Calculated properties

HSE06 run on aluminum nitride, lithium on the aluminum site paired with a nitrogen-site vacancy, charge -2, spin 1/2, about Cs symmetry, nucleus: Al with 4 N at 1.86 to 1.91 Å, 5.86 Å from the atom with the most spin, mean of 2 alike finished: aluminum-27 nuclear quadrupole coupling eQV_zz/h = -3.36 MHz, η_EFG = 0.86, spin density integrated over the atom's Voronoi cell = 0.009 electrons, s-orbital spin population in the atom's PAW sphere = 0.002 electrons, N_p↑ − N_p↓ in the atom's PAW sphere = 0.003 electrons, d-orbital spin population in the atom's PAW sphere = 0.001 electrons
PBEsol on HSE06 geometries run on α-alumina (R-3c, no. 167), hafnium on the aluminum site paired with hafnium on the aluminum site, charge 0, spin 1, about Ci symmetry, nucleus: Al with 6 O at 1.83 to 1.99 Å, 2.9 Å from the atom with the most spin, mean of 2 alike (remark: the ground state is unsure) finished: aluminum-27 nuclear quadrupole coupling eQV_zz/h = 2.15 MHz, spin density integrated over the atom's Voronoi cell = 0.004 electrons